Crystal & Space group & System & Theory & Shortest boron-nitrogen distance [Å] & B–vacancy distance (vacancy on the nearest ideal N site) [Å] & Site-to-site distance d for the B jump [Å] \\
\hline
MoN (molybdenum mononitride) & Pnma, #62 & interstitial boron diffusion, ground state B on a N site with the N kicked out, highest saddle point for in-plane migration in (100), B coordinated by 1 N, host N displaced from lattice sites & r2SCAN meta-GGA & 1.35 & 0.87 & 1.67 \\